formula & space group & case & measured & method & remark & result \\
\hline
Ca2CdZnSe4 & P4/mmm & - & - & DFT-PBE & - & density 4.883 g/cm³; mean distance to the nearest neighbour 2.897 Å; lattice constant a 5.794 Å; lattice constant c 5.812 Å; mean distance from the Se site to its 6 nearest neighbours 2.900 Å \\
FeCo3PtNi3 & P-4m2 & - & - & MACE-MPA-0 (machine-learned potential) & - & elastic constant C44 140.5 GPa \\
HfTiGeSi3 & C2 & +1% uniaxial strain along [100] & - & PET-OMAD-S (machine-learned potential) & - & energy relative to the unstrained cell 1.160 meV/atom; uniaxial stress, positive in tension 2.413 GPa \\
BiSc$_2$InN$_4$ & P4/mmm & - & - & SevenNet-0 (machine-learned potential) & - & energy of formation -0.58 eV per atom \\
Ni$_3$Cu$_3$Sn$_2$ & Pmm2 & (001) biaxial strain, ε = -1.2% & - & DFT-PBE & - & density of states within about 0.2 eV of the Fermi level 0.506 states/eV per atom \\
PtInGa & F$\bar{4}$3m & - & - & DFT-r2SCAN & - & energy of formation -0.56 eV per atom \\
niobium monoarsenide & I4$_1$md & (110) biaxial strain, ε = -1% & - & SCAN & - & energy relative to the unstrained cell 3.666 meV/atom; mean in-plane stress, positive in tension -4.147 GPa \\
TiPdNi$_2$Si$_4$ & Pm & +1.8% [001]/[010] shear strain & - & DFT-PBEsol & - & density of states within about 0.2 eV of the Fermi level 0.574 states/eV per atom; energy relative to the unstrained cell 0.678 meV/atom; shear stress 0.879 GPa \\
hcp iridium & - & 20 GPa & - & DFT-r2SCAN & - & density of states within about 0.2 eV of the Fermi level 1.058 states/eV per atom \\
NaLaZr$_2$O$_6$ & Cm & - & - & DFT-PBEsol & - & shortest distance from Zr to another atom 2.024 Å \\
LiPd4Au2Cd & Pmmm & - & - & DFT (LDA) & - & density 12.99 g/cm³; mean distance to the nearest neighbour 2.716 Å; lattice constant a 2.839 Å; lattice constant b 5.603 Å; lattice constant c 7.548 Å; mean distance from the Pd site to its 12 nearest neighbours 2.771 Å \\
corundum divanadium trioxide & R$\bar{3}$c & - & formation enthalpy = -1238 kJ/mol (Al2O3 type) & RPBE & doubtful: it includes the strain energy of another functional's geometry & energy of formation -2.02 eV per atom \\